| Crystal | Space group | Theory | Calculated band gap [eV] |
|---|---|---|---|
| Ra3Mo2O5N2 | I4/mmm, no. 139 | r2SCAN | 0.5 |